Simulation summary

Hf(HN(CH3)2)(N(CH3)2)2N adsorbed on Hf/N-terminated HfN(100) by rev-vdW-DF2 (remark: this method missed its lab check) -> formation energy taking Hf(s), CH<sub>4</sub>(g), NH<sub>3</sub>(g) and H<sub>2</sub>(g) as the reference states 0.49 eV
3C-carborundum (No. 216), point defect Cu<sub>Si</sub>, 3C polytype, charge -2, spin 1/2, about C1 symmetry, nucleus: Cu with 4 C at 2.01 to 2.04 Å, part of the defect and with the most spin by PBEsol on HSE06 geometries (remark: transition-metal guests' couplings missed their lab check; the orbital term is left out, and may be large) -> dipolar ⁶³Cu hyperfine coupling A<sub>dip</sub> (A∥ = A<sub>iso</sub> + 2A_dip) -37.0 MHz
aqueous Sc-O scission with the HF/H<sub>3</sub>O⁺ pair as the etchant (ScCl<sub>2</sub>(H<sub>2</sub>O)-OSc(OH)<sub>2</sub>(H<sub>2</sub>O) cluster for Sc<sub>2</sub>O<sub>3</sub>), explicit solvation by 3 extra waters, 1 molar etchant in preassociated form, bond from metal to entering group formed first by r2SCAN-D4/SMD//B3LYP-D4 (remark: this method missed its lab check; the metal has fewer neighbors than in many solids, so may react far more easily than its film; the metal may hold too few waters; ωB97M-V's barriers on metals are below measured ones; forms with a further bridge, which can be much lower, were left out) -> Gibbs free energy barrier at 25 °C (largest rise from the reactants or any preceding minimum) 41.8 kJ/mol, base-10 logarithm of the per-bond Eyring rate in s⁻¹ at 25 °C and a pre-associated etchant concentration of 1 mol L⁻¹ 5.5
InN (000-1) surface, 2×2, In adatoms, otherwise adsorbate-free, reaction SiH4(g) → SiH3* + H* (dissociative adsorption; SiH3 goes to the N rest atom and H to the In adatom) at an adatom and the nearest rest atom (bare In and bare N), A = 1.30 nm² per surface cell by r2SCAN+rVV10 -> r(Si-N), bond formed, in the product geometry 1.73 Å, r(H-In), bond formed, in the product geometry 1.71 Å
Si(111):H (1 H per top Si) after H → I exchange at 7.8 sites/nm², recoil ejection of SiI from the surface, COM kick to SiI along the outward normal, 3 Si-Si bonds to slab, group's Si at depth 2.45 Å from topmost atom, A<sub>cell</sub> = 1.15 nm², T = 0 K by r2SCAN meta-GGA (remark: this method missed its lab check on differences between elements' cohesive energies) -> frozen-fragment dissociation energy for loss of neutral SiI 5.62 eV
subsurface interstitial Cl under the Si-terminated NbSi2(10-12) surface, 1.0 Cl atoms/nm², most stable site 2.15 to 4.3 Å deep by r2SCAN+rVV10 on rescaled rev-vdW-DF2 geometries (remark: the same calculation in rev-vdW-DF2 missed its lab check on pure metals; metastable, as a structure with a displaced host atom lies over 1 eV lower; reference state: a host atom moved far off its site) -> energy relative to adsorbed Cl 7.83 eV
aqueous cleavage of the Si-Si bond of SiH<sub>3</sub>-SiH<sub>3</sub> (a cluster model of silicon) by F⁻, 2 additional explicit water molecules, 1 M etchant, associative mechanism by ωB97M-V/SMD//B3LYP-D4 (remark: this method missed its lab check; no saddle was found, so a constrained structure stands in for it) -> TS3 free energy referenced to the free reactants (Si-O bond making, 25 °C) 71.1 kJ/mol
single Sb atom on S-deficient freestanding monolayer 1T-ZrS<sub>2</sub>, one S atom removed from the top surface by r2SCAN+rVV10 (remark: this method missed its lab check; may not be converged) -> energy of the penetration transition state referenced to the adatom on the pristine sheet 1.47 eV